Compound  Symmetry  System  Method  Remark  Result
(NO2)8Ir(AsF6)7F6  #2  -  r2SCAN+rVV10  the magnetic order is undecided  maximum local moment m_max 0.88 Bohr magnetons; saturation magnetization 0.02 T; energy of the lowest non-ferromagnetic order relative to the ferromagnetic state 0.0 meV per magnetic atom
hexagonal iron germanide  #191  (10-10) surface  r2SCAN  -  surface energy σ 1.28 J m⁻²